chalcopyrite silver aluminum sulfide
functional: HSEsol
formation enthalpy: -0.90 eV per atom